rhombohedral Bi7Pt4Sb [R3] / DFT (PBEsol) / lattice constant a 9.393 Å / lattice constant c 11.76 Å / density 13.12 g/cm³ / mean distance to the nearest neighbour 2.740 Å / shortest distance from Sb to its first shell of neighbours 2.682 Å / longest distance from Sb to its first shell of neighbours 2.981 Å